DFT results

Calculations on As4Mn11Te5 [Cmme, #67] with r2SCAN linear response (remark: probably too high) yield a spin-wave speed c from linear-response exchange parameters of 38.8 km s⁻¹.